[LDA] Ti-Co-Cu-Al compound TiCoCuAl [Pmm2, #25], (110) surface plane, 8.7 Å film: density of states within about 0.2 eV of the Fermi level = 1.011 states/eV per atom
[PBE] Ag-In-Sn compound Ag₄In₃Sn [Pmm2, #25]: formation energy = -0.01 eV/atom
[HSE03] zinc cadmium oxide (ZnCdO₂), film, in (110) orientation,, about 9 Å thick ({100} on the underlying cubic axes), with Sr for the outermost Cd: calculated smallest direct gap = 1.860 eV
[PBEsol] Ir-Cu-Al compound IrCuAl₂ [Cmme, #67], aluminum-site cadmium (12-fold site), under +1.2% of biaxial strain in the (010) plane (on the ordered crystal's own axes), 1 in 16: substitution energy = 1.66 eV
[r²SCAN+SOC] Pt(001) slab, 3.9 Å film: work function = 5.81 eV [experimental value: Pt (Fm-3m): work function = 5.7 eV (approximate mid-value of reported values)]
[MACE-MPA-0 (machine-learned potential)] hafnium niobium nitride (HfNbN₂) [C2/m, #12], (010) surface plane, 7.7 Å film: surface energy = 2.00 J/m2
[r2SCAN] LaCoSi, (100) film, about 8 Å thick (on the ordered crystal's own axes), with Ga for the outermost Si: work function = 3.12 eV
[PET-MAD-S 1.6 (machine-learned potential)] Ti₃GeO₈ [P3m1, #156] (remark: doubtful: the cell and its end members may not have kept one structure): energy of mixing from TiO2 and GeO2 in the P63/mmc structure = -28.45 meV/atom
[PBE] Al₂AsBi(11-20) slab [R3m, #160], 4.3 Å film: mean distance to the nearest neighbour = 2.511 Å, distance between the film's outermost nuclei = 3.147 Å, shortest distance between two atoms = 2.427 Å
[PBE] cadmium cobalt bromide (CdCoBr₄), isolated sheet (remark: doubtful): lattice constant a = 3.881 Å, lattice constant b = 6.791 Å, mean distance to the nearest neighbour = 2.635 Å
[PBEsol] platinum palladium silicide (PtPdSi) [I-4m2, #119]: formation energy = -0.73 eV/atom
[PBEsol] NaBiF4 [R-3m], (11-20) surface, 4.1 Å film: ionization potential = 6.87 eV
[RPBE] Si2GeSn [P3m1], neutral Si-on-Sn antisite, 36-atom cell, from the pure elements: formation energy = -0.27 eV
[PBEsol] V-Zn-Al compound V₂ZnAl [P4/mmm, #123], (110) surface plane, 7.3 Å film: mean distance to the nearest neighbour = 2.541 Å, distance between the film's outermost nuclei = 5.801 Å, shortest distance between two atoms = 2.485 Å
[HSE06@PBE] beta-Ga₂O₃(100) slab [C2/m, #12], 18.2 Å film: calculated band gap = 3.65 eV [experimental value: bulk Ga2O3 (β, C2/m): optical gap = 4.7 eV (single crystal, (100) face, UV transmission)]
[PET-OMat-S (machine-learned potential)] Na3Li3ZnGa2 [Cm] (remark: doubtful): transverse speed of sound in a polycrystal = 1.593 km/s, elastic Debye temperature = 189.3 K
[LDA] tantalum sulfide (Ta₃S₂) [Aem2, #39]: calculated gap between filled and empty levels = 0.000 eV
[PBEsol] α-PbO2-type GeO2 [Pbcn]: lattice constant a = 4.333 Å, lattice constant b = 5.354 Å, lattice constant c = 4.805 Å
[WC] Nb2STe2Se, sheet: work function = 5.10 eV
[WC] Si₅C(100) slab [Imm2, #44], 3.5 Å film (remark: doubtful: it includes the strain energy of another functional's geometry): surface energy = 1.17 J/m2
[PBEsol] WC-type NbN [P-6m2], Zr substituting for Nb, 1 in 18: substitution energy = -0.28 eV
[GFN1-xTB (tight binding)] zinc-blende SiGe [F-43m]: elastic Debye temperature = 382.9 K
[PBE] In5P4As [Imm2], (100) surface, 4.2 Å film: electron affinity = 3.57 eV
[PBE] RuNiCu2Al4 [Cmmm]: density of states within about 0.4 eV of the Fermi level = 0.381 states/eV per atom
[PBE] indium gallium aluminum nitride (InGa₄AlN₆) [P3m1, #156], neutral gallium vacancy (site 1 of 4), 36-atom cell: mean outward shift of the defect site's first shell of neighbours = 0.269 Å, largest shift of a host atom = 0.283 Å
[PBEsol] Li16Nb2N8O [R-3], neutral N interstitial, 27-atom cell: net spin moment of the cell = 1 μB, largest spin moment on one atom = 0.385 μB
[PBEsol] ruthenium boride (RuB₂) [Pmmn, #59], (100) surface plane, 8.6 Å film: surface energy = 2.89 J/m2
[PBEsol] zinc thallium gallium oxide (ZnTlGaO₄) [R3m, #160], zinc-site gold, 1 in 4 (remark: doubtful): net spin moment of the cell = 0.406 μB, largest spin moment on one atom = 0.169 μB
[MACE-MPA-0 (machine-learned potential)] Al2CS [R-3m], neutral S vacancy, 28-atom cell, from the pure elements: formation energy = 1.97 eV
[PBEsol] zinc telluride (ZnTe) [P6₄22, #181], (10-10) surface plane, 9.9 Å film: ionization potential = 4.83 eV [experimental value: ZnTe (cubic): ionisation energy = 5.76 eV (298 K, photoelectric threshold)]
[PBEsol] GeSnSSe [R3m, #160], neutral tin vacancy, 28-atom cell, from the pure elements (remark: doubtful): formation energy = 0.88 eV
[WC] FeAl2F9 [P-3m1], Sn substituting for Al, 16.7% Sn (remark: doubtful: the result may have an error that comes from the set-up or the analysis): calculated widest gap near the Fermi level = 2.150 eV